## Fr2LiYAt6 [Fm-3m], S substituting for At, 1 in 24
r2SCAN results
substitution energy: 1.69 eV

## V₃P [#223], phosphorus-site arsenic (As_P), 1 in 8
r2SCAN results
substitution energy: 0.81 eV

## Ag₃SF₂ [#12], sulfur-site bromine (BrS), 1 in 5
r²SCAN-L results
remark: doubtful: it includes the strain energy of another functional's geometry
substitution energy: -0.48 eV

## Ru₃Ti₂Sb₂ [#160], antimony-site lead (PbSb) (11-fold site), 1 in 14
GAM results
remark: doubtful: it includes the strain energy of another functional's geometry
substitution energy: 1.93 eV

## Zn₂Cd₅S₇ [#1], cadmium-site mercury (HgCd) (site 5 of 5), 1 in 10
r²SCAN+rVV10 results
substitution energy: 1.17 eV

## SiO₂ [#15], silicon-site rhenium (ReSi) (site 1 of 2), 1 in 18
r²SCAN+rVV10 results
substitution energy: 7.88 eV

## AsTe₂ [#12], tellurium-site bromine (BrTe) (3-fold site), 1 in 24
rSCAN results
remark: doubtful: it includes the strain energy of another functional's geometry
substitution energy: -0.90 eV

## BaTiAs2O8 [C2/m], Si substituting for As, 1 in 8
PBEsol results
remark: doubtful: two programs disagree under PBEsol
substitution energy: -2.41 eV

## cubic antiperovskite AlLa₃N, aluminum-site gallium (GaAl), 1 in 8
HSE06 results
substitution energy: -0.31 eV

## chalcopyrite CdSiP₂, silicon-site nickel (NiSi), 1 in 8
r²SCAN+rVV10 results
substitution energy: 2.04 eV

## stannite CdAg₂GeSe₄ [#121], silver-site magnesium (MgAg), 1 in 8
SevenNet-l3i5 (machine-learned potential) results
substitution energy: -2.01 eV

## stannite ZnCu₂GeS₄, copper-site iron (FeCu), 1 in 10
PET-OMat-S+D3(BJ) (machine-learned potential) results
substitution energy: 0.48 eV

## W₂VGeSi₅ [#107], vanadium-site molybdenum (Mo_V), 1 in 4
optB86b-vdW results
remark: doubtful: it includes the strain energy of another functional's geometry
substitution energy: -0.07 eV

## B2 MnNi [#221], manganese-site lead (PbMn), 1 in 16
r²SCAN+rVV10 results
substitution energy: 1.90 eV

## Zn₃Hf₃N [#227], hafnium-site lanthanum (LaHf), 1 in 12
rev-vdW-DF2 results
remark: doubtful: it includes the strain energy of another functional's geometry
substitution energy: 1.84 eV

## InZrSc [#194], indium-site zinc (ZnIn), 1 in 12
HSE06 results
remark: doubtful: the cells may differ in a second way, such as a distortion that only some of them made, so their differences needn't come from the stated change
substitution energy: 0.44 eV

## Ag5CuAl4 [Pm], Mg substituting for Ag (site 4 of 5), 1 in 20
r2SCAN results
substitution energy: -0.03 eV

## Mg₉Si₅ [#176], silicon-site ruthenium (RuSi) (site 1 of 3), 1 in 10
r2SCAN results
substitution energy: 1.95 eV

## Ge6STe5 [P1], As substituting for Te (site 4 of 5), 1 in 10
HSE06 results
substitution energy: 0.59 eV

## In4Ga3As6Sb [Cm], Se substituting for As (site 2 of 6), 1 in 18
r2SCAN results
remark: doubtful
substitution energy: 0.09 eV

## B₆C [#166], carbon-site germanium (GeC), 1 in 8
LDA results
remark: doubtful: it includes the strain energy of another functional's geometry
substitution energy: 0.76 eV

## Ta₂PtSe₆, tantalum-site tungsten (WTa) in a sheet, 1 in 6
r²SCAN+SOC results
remark: doubtful: it includes the strain energy of another functional's geometry
substitution energy: 1.92 eV

## RhMoZrHf [#216], rhodium-site silver (AgRh), 1 in 8
LDA results
remark: doubtful: it includes the strain energy of another functional's geometry
substitution energy: 1.53 eV

## GaCuMg₂Se₄ [#121], selenium-site sulfur (SSe), 1 in 20
optPBE-vdW results
remark: doubtful: it includes the strain energy of another functional's geometry
substitution energy: -0.47 eV

## V₂O₃F₃ [#1], vanadium-site niobium (Nb_V) (site 1 of 4), 1 in 12
r2SCAN results
remark: doubtful: two programs disagree under PBEsol
substitution energy: -1.40 eV

## Mo2V2S5Te3 [Cm], Sb substituting for Te (site 3 of 3), 1 in 6
r²SCAN+D3(BJ)-ATM results
substitution energy: 0.56 eV

## ordered ScP₀.₅As₀.₅ [#166], phosphorus-site selenium (SeP), 1 in 13
LDA results
remark: doubtful: it includes the strain energy of another functional's geometry
substitution energy: -0.95 eV

## CrSbSe₃ [#62], antimony-site mercury (HgSb), 1 in 8
MACE-MPA-0 (machine-learned potential) results
substitution energy: 0.69 eV

## AuNaI₄O₁₂ [#1], iodine-site tungsten (WI) (site 2 of 4), 1 in 8
optB86b-vdW results
remark: doubtful: it includes the strain energy of another functional's geometry
substitution energy: -4.56 eV

## AlHf₃N [#63], hafnium-site magnesium (MgHf) (15-fold site), 1 in 18
r2SCAN results
substitution energy: 1.68 eV

## HgK₂GeSe₄ [#121], selenium-site iodine (ISe), 1 in 16
r2SCAN results
substitution energy: 0.62 eV

## open-framework Si (Si24) [Cmcm], Zn substituting for Si (site 1 of 3), 1 in 60
r²SCAN+rVV10 results
remark: doubtful
substitution energy: 2.00 eV